AgIn intermetallic in P3m1, (11-20) face, 9.8 Å film
functional: PET-MAD-S 1.6 (machine-learned potential)
surface energy: 0.48 J/m²

(100)-oriented Ga2InP2As surface in Imm2, 6.1 Å film
functional: BLYP
remark: doubtful: it includes the strain energy of another functional's geometry
surface energy: 0.51 J/m²

LiAg2 in P2/m, (001) surface, 20.2 Å film
functional: DFT (LDA)
surface energy: 1.02 J/m²

(11-20)-oriented Ta2AsP surface in P-6m2, 10.0 Å film
functional: DFT (PBE)
remark: doubtful: it includes the strain energy of another functional's geometry
surface energy: 2.30 J/m²

(100)-oriented orthorhombic NiGe surface, 8.1 Å film
functional: revPBE
remark: doubtful: it includes the strain energy of another functional's geometry
surface energy: 1.51 J/m²

ruthenium cobalt silicide RuCoSi2 in P21, (001) face, 13.7 Å film
functional: DFT (r2SCAN)
remark: doubtful: it includes the strain energy of another functional's geometry
surface energy: 2.16 J/m²

tantalum nitride TaN in P-6m2, (11-20) face, 5.8 Å film
functional: DFT (LDA)
surface energy: 3.57 J/m²

(11-20)-oriented GaBAs2 surface in R3m, 7.5 Å film
functional: PET-OMat-S (machine-learned potential)
surface energy: 0.43 J/m²

(10-10)-oriented In surface in P63/mmc, 11.4 Å film
functional: DFT (PBEsol)
surface energy: 0.44 J/m²
lab value: In (I4/mmm): mean surface energy = 0.63 J/m² (generally measured just below the melting point)

MgCdZn2O4 in Amm2, (010) surface, 3.9 Å film
functional: MACE-MPA-0 (machine-learned potential)
surface energy: 2.16 J/m²

NaI in Fm-3m, (110) surface, 6.8 Å film
functional: PBE+D3(BJ)
remark: doubtful: it includes the strain energy of another functional's geometry
surface energy: 0.35 J/m²

(001)-oriented tetragonal ErLiO2 surface, 5.2 Å film
functional: rigid-ion Morse (force field)
surface energy: 0.88 J/m²

hafnium tantalum nitride HfTaN2 in P-6m2, (11-20) face, 7.6 Å film
functional: DFT (PBE)
surface energy: 2.34 J/m²

(001)-oriented B20 NiSi surface in P213, 4.5 Å film
functional: PW91
surface energy: 1.08 J/m²

cadmium zinc telluride CdZnTe2 in P3m1, (11-20) face, 6.7 Å film
functional: SevenNet-l3i5 (machine-learned potential)
surface energy: 0.16 J/m²

magnesium zinc oxide Mg3ZnO4 in C2/m, (010) face, 6.0 Å film
functional: DFT (PBE)
remark: doubtful: it includes the strain energy of another functional's geometry
surface energy: 1.95 J/m²